[r2SCAN+rVV10] one Ca atom on suspended single-layer 1H-WSe2 with a vacancy cluster of one W plus its six nearest-neighbour Se atoms (remark: this method missed its lab check; the empty opening is metastable): binding energy (at its deepest site, against the free atom, positive if bound) = 5.60 eV, energy relative to the free atom (at the transition state for passing through) = -5.48 eV, energy relative to bulk Ca (at its deepest site) = -3.37 eV, energy relative to bulk Ca (at the transition state for passing through) = -3.24 eV, energy relative to an adatom on the pristine sheet (at its deepest site) = -4.63 eV, energy relative to an adatom on the pristine sheet (at the transition state for passing through) = -4.51 eV
[PBEsol on rescaled r2SCAN geometries] ruthenium (Ru) [P63/mmc], substitutional-interstitial Mg-C pair (Mg on the Ru site), 96-site cell, d_pair = 2.11 Å, 4 host neighbors in common, CN(C–Ru) = 5 (remark: not checked against measurements; the interaction reaches far, so further shells and periodic images may matter): binding energy (positive if they attract) = 0.321 eV
[RPBE-D3(0) on r2SCAN+rVV10 geometries] one S atom on free-standing monolayer h-BN with a single B vacancy (remark: barely checked against measurements): binding energy (at its deepest site, against the free atom, positive if bound) = 6.25 eV, energy relative to an adatom on the pristine sheet (at its deepest site) = -5.53 eV
[PBEsol on rescaled r2SCAN geometries] ruthenium aluminide (RuAl) [Pm-3m], substitutional-interstitial Cu-O pair (Cu on the Ru site), CsCl structure type, 108-site supercell model, r = 3.72 Å, 1 common host neighbor, O next to 2 Al and 4 Ru (remark: not checked against measurements; the interaction reaches far, so further shells and periodic images may matter): binding energy (positive if they attract) = -0.130 eV